oxygen vacancy near the a-Al2O3/β-Ga2O3(-201) interface, 6.0 Å into the β-Ga2O3 from interface 2, at a site bonded to 4 Ga by HSE06 hybrid DFT (remark: one site in one model; shallow levels aren't counted) => stable charge with the Fermi level at the VBM of β-Ga2O3 2 e, stable charge with the Fermi level at the CBM of β-Ga2O3 0.00 e